First-principles data

## amorphous SiO2 bearing 4.1 OH groups per square nanometer, C atom (in a molecule with no bond to the surface; bonded to 3 H and C) of intact adsorbed MeCHO, adsorption density 0.69 nm⁻²
r2SCAN ΔSCF on r2SCAN+rVV10 geometries results
remark: not checked against measurements; one small patch, and a learned potential made the glass; the surface is metastable, as it has a lower form; at best metastable, as a reacted form is lower
core-level C 1s binding-energy shift (relative to C bonded to 3 H and C in gaseous MeCHO): -0.15 eV
initial-state part of the C 1s shift (relative to C bonded to 3 H and C in gaseous MeCHO): 0.68 eV
final-state (screening) part of the C 1s shift (relative to C bonded to 3 H and C in gaseous MeCHO): -0.83 eV